First-principles data

CdHfN2 (I41/amd); PBEsol; G_H: 92.38 GPa; E_Hill: 238.7 GPa; single-crystal elastic constant C11: 361.0 GPa; single-crystal elastic constant C12: 171.7 GPa; single-crystal elastic constant C13: 138.1 GPa
SnPTe₃ (R3̄); rev-vdW-DF2; crystal density: 5.663 g cm⁻³; mean nearest-neighbour distance: 2.671 Å; lattice parameter along the a axis: 7.154 Å; c-axis lattice parameter: 21.14 Å; mean P-site bond distance (CN = 6): 2.977 Å [lab value: SnPTe3 (phase not stated): density 6.18 g/cm³]